Calculated properties

Task: estimate the MACE-MPA-0 (machine-learned potential) result for Si(Sn) in tetragonal zinc tin antimonide in I-42d, No. 122 (site fraction 1/8).
Answer: substitution energy E_sub 0.4 eV

Q: What does r2SCAN give for cubic Mo6SbAs in Pm-3, No. 200?
A: The theoretical density is 10.13 g cm⁻³, the mean nearest-neighbor separation is 2.548 Å, the lattice parameter a is 5.021 Å, the mean interatomic distance between arsenic and its 12 nearest neighbouring atoms is 2.796 Å and the mean interatomic distance between antimony and its 12 nearest neighbouring atoms is 2.817 Å.

Task: estimate the PBEsol result for V(Ga)⁰ in tetragonal Sc2Ga2Al in P4/mbm, No. 127 (30-site supercell).
Answer: average DOS within approximately ±0.4 eV of the Fermi level 0.501 states/eV per atom

Q: What does r2SCAN give for V(Zn)⁰ (site 3 of 3) in tetragonal Hf4NbZn5 in P4/mmm, No. 123 (40-atom supercell, referenced to the pure elements)?
A: The defect formation enthalpy ΔH_f is 1.9 eV.

Task: estimate the PBEsol result for Pb substituting for Bi (site 2 of 2) in CsBi2Br7 in P-1 (1 in 8).
Answer: calculated max. energy gap near E_F 2.389 eV and calculated HOMO-LUMO gap 0.114 eV

Q: What does PET-MAD-S 1.6 (machine-learned potential) give for the trigonal Mg2LaAs2 (10-11) surface in P-3m1, No. 164 (d_slab = 10.0 Å)?
A: The E_surf is 1.1 J/m^2.

Q: What does r2SCAN give for the rhombohedral Sc4CoPd2Zn (10-10) surface in R-3m, No. 166 (d_slab = 4.0 Å)?
A: The average DOS within approximately ±0.2 eV of the Fermi level is 0.846 states/eV per atom.

Task: estimate the PBEsol+D3 result for a 2D sheet of monoclinic Ga4Se3S in Cm, No. 8 (2-layer).
Answer: calculated band gap 1.6 eV